Computed values

## Sc2BeB3 (P6/mmm)
r2SCAN results
formation energy per atom: -0.63 eV atom⁻¹